Calculated properties

| Compound | Case | Theory | Shortest bond from adsorbate Hf to surface W [angstrom] | Shortest bond from adsorbate Cl to surface W [angstrom] | Largest change in d(Hf–Cl) from the free to the adsorbed molecule [angstrom] |
|---|---|---|---|---|---|
| HfCl4 adsorbate on the clean (110) surface of tungsten | coverage 0.88 per nm², intact | r2SCAN+rVV10 | 2.76 | 2.51 | 0.232 |